Formula  System  Functional  Remark  Result
GaN(0001), with OH on three in four of the top Ga atoms and H2O on the rest  Mo(CO)6 adsorbed, 1.05 nm² cell  rev-vdW-DF2//r²SCAN+rVV10  not checked against measurements; the polar slab has an unscreened field; the slab has a lower form  molecular E_ads, negative for exothermic adsorption -0.33 eV
clean tungsten (110) surface  reaction C4H4N* + H2O → pyrrole + OH* at a full inhibitor layer of pyrrole (bound by pyrrole → C4H4N* + ½ H2; 4.7 per nm²), 1.48 nm² cell  r²SCAN+rVV10  this method missed its lab check on layers' densities and losses  ETS − EIS, with the adsorbed state as initial state (IS) 0.70 eV; transition-state level, with the zero of energy at the separated reactants 0.21 eV; reaction energy before product desorption, relative to the separated reactants -1.21 eV; reaction energy from the separated reactants to the separated products 0.47 eV; byproduct desorption energy, E_des 1.67 eV
model of the native oxide film on cobalt, wurtzite CoO(0001) with bridging OH at a surface density of 5.7 nm⁻²  reaction Mo(C6H6)2 → C12H11Mo* + H* (by C-H scission), 1.40 nm² cell  HSE06-D3(BJ)//r²SCAN+rVV10  not checked against measurements; a structure isn't fully relaxed  reaction energy before product desorption, relative to the separated reactants 1.21 eV
a-SiO2 with a surface OH coverage of 4.1 per nm²  reaction O-H* + Mo(MeCp)(CO)2(NO) → O-Mo(CO)2(NO)* + MeCpH (Mo(MeCp)(CO)2(NO) = dicarbonyl(methylcyclopentadienyl)(nitrosyl)molybdenum) at a full inhibitor layer of (dimethylamino)trimethylsilane (bound by SiMe3(NMe2) + H* → SiC3H9* + C2H7N; 2.8 per nm²), less one molecule per cell,, 1.45 nm² cell, gas at 10 Pa  transition-state theory on HSE06-D3(BJ)//r²SCAN+rVV10  not checked against measurements; includes a rearrangement of the surface; one patch of a glass that a learned potential made; the slab has a lower form; with estimated vibrations  Arrhenius activation energy for desorption of the gaseous product at 250 °C 0.67 eV; base-10 logarithm of the product desorption rate constant in s⁻¹ at 250 °C 11.2
clean cobalt (0001) surface  reaction [C4H9S]* + CoCp(CO)2 → [C4H9S]Co(C5H5)(CO)* + CO (CoCp(CO)2 = dicarbonyl(cyclopentadienyl)cobalt) at a full inhibitor layer of butanethiol (bound by BuSH → C4H9S* + ½ H2; 6.1 per nm²), 1.47 nm² cell, gas at 10 Pa  transition-state theory on r²SCAN+rVV10  not checked against measurements; from a constrained structure, not a true saddle; with estimated vibrations  log10 of the pre-exponential factor for the reaction from the adsorbed state in s⁻¹ at 250 °C 11.6; lg(k/s⁻¹) for the reaction starting from the adsorbed state, 250 °C -30.6
clean ruthenium (0001) surface  reaction Ru(EtCp)2 → C14H17Ru* + H* (by C-H scission; Ru(EtCp)2 = bis(ethylcyclopentadienyl)ruthenium) at a full inhibitor layer of (diethylamino)trimethylsilane (bound by SiMe3(NEt2) → SiC7H18N* + ½ H2; 1.9 per nm²), less one molecule per cell,, 1.57 nm² cell  r²SCAN+rVV10  an unconfirmed saddle; the inhibitors move aside, over an unknown barrier  reacting C···H separation at the transition state 1.45 Å; reacting H···Ru separation at the transition state 1.73 Å; reacting C···Ru separation at the transition state 2.10 Å
hydroxylated (0001) surface of hexagonal La2O3 with 10.0 OH groups per nm²  reaction O-H* + MoO2Cl2 → O-MoOCl2(OH)*, 1.20 nm² cell, gas at 10 Pa  transition-state theory on HSE06-D3(BJ)//r²SCAN+rVV10  r2SCAN+rVV10 missed its lab check on sticking probabilities; a higher saddle may lie on the way; includes a surface proton's move; other bonds change too; the saddle may be that of another motion; the slab has a lower form; the surface has many forms, and lower ones may exist; with estimated vibrations  lg(k/s⁻¹) for the reaction starting from the adsorbed state, 250 °C 3.9
a-Al2O3 surface covered with fluorine at 7.2 atoms/nm²  reaction F* + Hf(NEtMe)4 → NEtMe* + HfF(NEtMe)3 (Hf(NEtMe)4 = tetrakis(ethylmethylamido)hafnium), 2.22 nm² cell  rev-vdW-DF2//r²SCAN+rVV10  not checked against measurements; one patch of a glass that a learned potential made; the slab has a lower form  reaction energy before product desorption, relative to the separated reactants -1.14 eV; reaction energy from the separated reactants to the separated products -0.28 eV; byproduct desorption energy, E_des 0.86 eV
aminated monoclinic HfO2(001), with 3.8 bridging NH2 and 3.8 bridging OH per nm²  HfCl4 adsorbed on a full inhibitor layer of aniline (bound by aniline + NH2* → C6H6N* + NH3; 3.8 per nm²), 1.06 nm² cell, gas at 10 Pa  transition-state theory on optB88-vdW//r²SCAN+rVV10  not checked against measurements; the slab has a lower form; with estimated vibrations  log10 of the equilibrium fractional coverage by the intact molecule at 250 °C, ignoring reactions -6.9
bare Mo(110)  MoCl5 adsorbed on a full inhibitor layer of thiophene (bound by thiophene → C4H4S*; 2.6 per nm²), 1.54 nm² cell  r²SCAN+rVV10  -  shortest Mo–S distance between the molecule and an inhibitor (Mo in the molecule, S in the inhibitor) 2.65 Å; minimum interatomic distance between Cl of the adsorbed molecule and Mo of the substrate surface 2.45 Å; precursor Mo height above the top non-hydrogen atom of the undisturbed layer 2.0 Å; Bader charge of the adsorbate -1.00 e
Si(100)-(2×1):NH2,H (one pair per dimer, NH2 confined to one side of the dimer row)  reaction N-H* + Hf(NEtMe)4 → N-Hf(NEtMe)3* + HNEtMe (Hf(NEtMe)4 = tetrakis(ethylmethylamido)hafnium), 1.18 nm² cell, gas at 10 Pa  transition-state theory on r²SCAN+rVV10  this method missed its lab check on sticking probabilities; crowded by its periodic images  log₁₀ of the net reaction rate per surface site (s⁻¹) at 150 °C, side reactions ignored 2.8; log₁₀ of the net reaction rate per surface site (s⁻¹) at 250 °C, side reactions ignored 1.3; log₁₀ of the net reaction rate per surface site (s⁻¹) at 350 °C, side reactions ignored 0.3; log₁₀ of the net reaction rate per surface site (s⁻¹) at 450 °C, side reactions ignored -0.4
disordered RuO2 layer on Ru(0001), with 3.8 OH per nm² (a model of ruthenium's native oxide)  bis(tert-butylimido)bis(dimethylamido)molybdenum adsorbed, 1.57 nm² cell  transition-state theory on rev-vdW-DF2//r²SCAN+rVV10  not checked against measurements; includes a change of the surface's moments; its electronic state is in doubt; one patch of a glass that a learned potential made  activation energy of non-dissociative desorption at 250 °C (Arrhenius) 2.60 eV; base-10 logarithm of the rate constant for desorption of the intact molecule in s⁻¹ at 150 °C -7.1; base-10 logarithm of the rate constant for desorption of the intact molecule in s⁻¹ at 250 °C -1.2; base-10 logarithm of the rate constant for desorption of the intact molecule in s⁻¹ at 350 °C 2.8; base-10 logarithm of the rate constant for desorption of the intact molecule in s⁻¹ at 450 °C 5.7
4H-SiC(0001), with one H on each top Si atom  reaction Si-H* + MoF6 → Si-MoF5* + HF, 0.98 nm² cell  optB88-vdW//r²SCAN+rVV10  r2SCAN+rVV10 missed its lab check on barriers; an electron probably moves on adsorption; its electronic state is in doubt; on the hexagonally stacked one of this polytype's two terraces  ETS − EIS, with the adsorbed state as initial state (IS) 2.52 eV
Ge(100)-(2×1), with one H on each dimer atom  MoF6 adsorbed, 1.28 nm² cell  r²SCAN+rVV10  an electron probably moves on adsorption  change in surface dipole moment per simulation cell upon adsorption (positive when its positive end faces outward) -0.76 e Å; zero-point energy correction to the adsorption energy -0.03 eV; adsorption entropy from harmonic vibrational frequencies at 250 °C and 1 bar -128 J/(mol K)
TiN (100), bare  TiBr4 adsorbed, 1.16 nm² cell  r²SCAN+rVV10  -  change in surface dipole moment per simulation cell upon adsorption (positive when its positive end faces outward) -0.92 e Å; ΔΦ 1.38 eV; zero-point energy correction to the adsorption energy 0.03 eV; adsorption entropy from harmonic vibrational frequencies at 250 °C and 1 bar -199 J/(mol K)
clean copper (111) surface  reaction [C2H3O2]* + CoCp(CO)2 → [C2H3O2]Co(C5H5)(CO)* + CO (CoCp(CO)2 = dicarbonyl(cyclopentadienyl)cobalt) at a full inhibitor layer of acetic acid (bound by AcOH → C2H3O2* + ½ H2; 6.7 per nm²), less one molecule per cell,, 1.48 nm² cell  r²SCAN+rVV10  its electronic state is in doubt  reacting Co···O separation at the transition state 2.00 Å; reacting Co···C separation at the transition state 2.87 Å
clean platinum (111) surface  reaction Hf(NMe2)4 → Hf(NMe2)3* + NMe2* (Hf(NMe2)4 = tetrakis(dimethylamido)hafnium) at a full inhibitor layer of butylphosphonic acid (bound by BuPO3H2 → PC4H10O3* + ½ H2; 4.8 per nm²), less one molecule per cell,, 1.67 nm² cell  optB88-vdW//r²SCAN+rVV10  not checked against measurements; a surface atom is drawn up, over an unknown barrier; from a constrained structure, not a true saddle; the reference layer relaxed to a lower form  transition-state level, with the zero of energy at the separated reactants 2.55 eV; ETS − EIS, with the adsorbed state as initial state (IS) 4.07 eV; shift of the transition-state energy by the inhibitor, inhibited less uninhibited surface, each at its best site 5.21 eV
Cu2O(100) with 5.6 bridging OH per nm² (a model of copper's native oxide), carrying the product of Ru(C6H6)(chd) → C12H13Ru* + H* (by C-H scission, and then H2O leaves to the gas, taking the surface's OH with it)  reaction Ru(chd)(C6H5)* + H2 → RuH(C6H5)(chd·H)*, 1.43 nm² cell, gas at 10 Pa  transition-state theory on HSE06-D3(BJ)//r²SCAN+rVV10  not checked against measurements; a barrierless path may exist; a lower path may exist; the precursor's own reaction is doubtful; the product can fall back, so it assumes a further step that takes 1 s; with estimated vibrations  log₁₀ of the net reaction rate per surface site (s⁻¹) at 150 °C, side reactions ignored -16.7; log₁₀ of the net reaction rate per surface site (s⁻¹) at 250 °C, side reactions ignored -12.7; log₁₀ of the net reaction rate per surface site (s⁻¹) at 350 °C, side reactions ignored -10.1; log₁₀ of the net reaction rate per surface site (s⁻¹) at 450 °C, side reactions ignored -8.4
a-Si2N2O (NH2: 1.7 nm⁻², OH: 3.4 nm⁻², NH: 3.4 nm⁻²)  reaction O-[C3H9Si]* + Ru(EtCp)2 → O-Ru(EtCp)* + [C3H9Si]EtCp (Ru(EtCp)2 = bis(ethylcyclopentadienyl)ruthenium) at a full inhibitor layer of (dimethylamino)trimethylsilane (bound by SiMe3(NMe2) + H* → SiC3H9* + C2H7N; 2.5 per nm²), 1.18 nm² cell, gas at 10 Pa  transition-state theory on rev-vdW-DF2//r²SCAN+rVV10  not checked against measurements; from a constrained structure, not a true saddle; its edge-sharing tetrahedra may be unusually reactive; one patch of a glass that a learned potential made; the final products' energy is unknown; the slab has a lower form; with estimated vibrations  log₁₀ of the net reaction rate per surface site (s⁻¹) at 150 °C, side reactions ignored -59.8; log₁₀ of the net reaction rate per surface site (s⁻¹) at 250 °C, side reactions ignored -48.6; log₁₀ of the net reaction rate per surface site (s⁻¹) at 350 °C, side reactions ignored -41.1
a-Si3N4 slab terminated by NH2 (4.3 nm⁻²) and NH (4.3 nm⁻²)  bis(N,N'-diisopropylacetamidinato)cobalt adsorbed, 2.33 nm² cell  rev-vdW-DF2//r²SCAN+rVV10  not checked against measurements; one patch of a glass that a learned potential made; the slab has a lower form  molecular E_ads, negative for exothermic adsorption -1.12 eV